Crystal & Case & Method & Remark & Result \\
\hline
clean Si$_{0.5}$Ge$_{0.5}$(100)-p(2×2) with buckled dimers & surface Si atom (bonded to 3 Ge, and to F of the adsorbate; 0.5 Å below the adsorbate-free surface's top heavy atom) beside reacted BF3 (split into BF2 (on Ge) and F (on Si)), θ = 0.82 nm⁻² & HSE06 ΔSCF on r²SCAN+rVV10 geometries & its lab check passed, but had no case like this; one random arrangement of the alloy; other products may be lower & Si 2p3/2 binding energy (referenced to the vacuum level of the adsorbate-free surface, calibrated to one measured line) 105.30 eV; XPS chemical shift of Si 2p3/2 from the substrate component 1.07 eV \\
bare β-Si3N4(10-10) & Si atom (bonded to 4 Cl) of intact adsorbed SiCl4, coverage 0.76 per nm² & r²SCAN ΔSCF on r²SCAN+rVV10 geometries & its lab check passed, but had no case like this; at best metastable, as a reacted form is lower; less sure, as electrons probably drifted into a level that the hole pulls down & Si 2p3/2 binding energy (referenced to the vacuum level of the adsorbate-free surface, calibrated to one measured line) 110.17 eV; XPS chemical shift of Si 2p3/2 from the substrate component 2.78 eV; Si 2p3/2 XPS shift due to final-state effects, measured from the substrate's own peak 0.06 eV \\
a-SiO$_2$ functionalized with OH at 4.1 groups/nm² & Si atom (in F2Si; bonded to 2 F, and to 2 O of the surface) of the adsorbed product of the step O-H* + O-SiF3* → (O)2SiF2* + HF (earlier: SiF4 binds at O-H and loses F as HF), θ = 0.69 nm⁻² & r²SCAN ΔSCF on r²SCAN+rVV10 geometries & its lab check passed, but had no case like this; one small patch, and a learned potential made the glass; the surface is metastable, as it has a lower form; the product may have lower forms & Si 2p3/2 binding energy (referenced to the vacuum level of the adsorbate-free surface, calibrated to one measured line) 110.08 eV; XPS chemical shift of Si 2p3/2 from the substrate component 1.22 eV; Si 2p3/2 BE shift from the substrate line (initial-state part only) 0.54 eV; Si 2p3/2 XPS shift due to final-state effects, measured from the substrate's own peak 0.68 eV \\
(110) face of silicon whose topmost atoms each carry a single hydrogen atom & surface Si atom (bonded to 3 Si, and to O of the adsorbate; 0.2 Å above the adsorbate-free surface's top heavy atom) beside reacted RuO4 (split into HO3Ru (with H from the slab, on Si) and O (on Si)), θ = 0.80 nm⁻² & HSE06 ΔSCF on r²SCAN+rVV10 geometries & its lab check passed, but had no case like this; other products may be lower & Si 2p3/2 binding energy (referenced to the vacuum level of the adsorbate-free surface, calibrated to one measured line) 104.70 eV; XPS chemical shift of Si 2p3/2 from the substrate component 0.74 eV \\
bare (111)-oriented iridium surface & Si atom (bonded to 4 Br, and to Ir of the surface) of intact adsorbed SiBr4, θ = 0.98 nm⁻² & r²SCAN ΔSCF on r²SCAN+rVV10 geometries & its lab check passed, but had no case like this; at best metastable, as a reacted form is lower & binding energy of the Si 2p3/2 photoemission line (zero at the Fermi level, calibrated using one measured line) 101.12 eV \\
bare GaAs(110) surface & Si atom (bonded to N and 3 C; one of 2 alike) of intact adsorbed SiMe3(NHSiMe3), θ = 0.74 nm⁻² & HSE06 ΔSCF on r²SCAN+rVV10 geometries & its lab check passed, but had no case like this & Si 2p3/2 binding energy (referenced to the vacuum level of the adsorbate-free surface, calibrated to one measured line) 106.19 eV \\
clean C54-TiSi$_2$(001) & surface Si atom (bonded to 2 Si and 4 Ti, and to B of the adsorbate; level with the adsorbate-free surface's top heavy atom) beside intact adsorbed BH3, θ = 0.64 nm⁻² & PBEsol ΔSCF on r²SCAN+rVV10 geometries & its lab check passed, but had no case like this; the thin slab distorts; the surface is metastable, as it has a lower form; a bond of the surface opens & binding energy of the Si 2p3/2 photoemission line (zero at the Fermi level, calibrated using one measured line) 99.20 eV; XPS chemical shift of Si 2p3/2 from the substrate component 0.04 eV \\
clean NiSi(010) (Pnma setting, b the shortest axis) & surface Si atom (bonded to 4 Ni and Si, and to N of the adsorbate; 0.1 Å above the adsorbate-free surface's top heavy atom; one of 2 alike) beside intact adsorbed Zr(NMe2)4, θ = 0.44 nm⁻² & r²SCAN ΔSCF on r²SCAN+rVV10 geometries & its lab check passed, but had no case like this; the thin slab distorts; the surface is metastable, as it has a lower form; partly dissociated, with a bond stretched by over 18% & binding energy of the Si 2p3/2 photoemission line (zero at the Fermi level, calibrated using one measured line) 99.65 eV; XPS chemical shift of Si 2p3/2 from the substrate component 0.09 eV; Si 2p3/2 BE shift from the substrate line (initial-state part only) -0.02 eV; Si 2p3/2 XPS shift due to final-state effects, measured from the substrate's own peak 0.11 eV \\
bare (111)-oriented copper surface & Si atom (bonded to 4 O) of intact adsorbed Si(OEt)4, θ = 0.67 nm⁻² & r²SCAN ΔSCF on r²SCAN+rVV10 geometries & its lab check passed, but had no case like this & binding energy of the Si 2p3/2 photoemission line (zero at the Fermi level, calibrated using one measured line) 103.05 eV \\
a-HfO$_2$ functionalized with OH at 6.7 groups/nm² & Si atom (bonded to 2 H and 2 N) of intact adsorbed SiH2(NMe2)2, θ = 0.84 nm⁻² & PBEsol ΔSCF on r²SCAN+rVV10 geometries & its lab check passed, but had no case like this; one small patch, and a learned potential made the glass & Si 2p3/2 binding energy (referenced to the vacuum level of the adsorbate-free surface, calibrated to one measured line) 105.75 eV \\
Si-terminated bare CoSi$_2$(111) surface (outermost trilayer Si-Co-Si) & surface Si atom (bonded to 3 Co and 3 Si, and to Cl of the adsorbate; 0.1 Å below the adsorbate-free surface's top heavy atom; one of 3 alike) beside reacted SnCl4 (split into Cl2Sn (on Co and Si) and 2 × Cl (on Co and Si)), θ = 0.91 nm⁻² & r²SCAN ΔSCF on r²SCAN+rVV10 geometries & its lab check passed, but had no case like this; other products may be lower & binding energy of the Si 2p3/2 photoemission line (zero at the Fermi level, calibrated using one measured line) 99.68 eV; XPS chemical shift of Si 2p3/2 from the substrate component 0.29 eV; Si 2p3/2 BE shift from the substrate line (initial-state part only) 0.31 eV; Si 2p3/2 XPS shift due to final-state effects, measured from the substrate's own peak -0.02 eV \\
bare hexagonal La2O3(0001) & Si atom (in C3H9Si; bonded to 3 C, and to O of the surface) of reacted SiHMe3 (split into C3H9Si (on O) and H (on La)), coverage 0.83 per nm² & r²SCAN ΔSCF on r²SCAN+rVV10 geometries & its lab check passed, but had no case like this; other products may be lower; a little less sure, as it converged slowly & Si 2p3/2 binding energy (referenced to the vacuum level of the adsorbate-free surface, calibrated to one measured line) 105.43 eV \\